First-principles data

SrAuScS3 (strontium gold scandium sulfide) (P2_1/m, No. 11) / r2SCAN / shear modulus 26.6 GPa / Young's modulus 68.7 GPa / Poisson ratio 0.29 / density 5.37 g/cm³ / hydrostatic bulk modulus 52.3 GPa / universal anisotropy index 1.8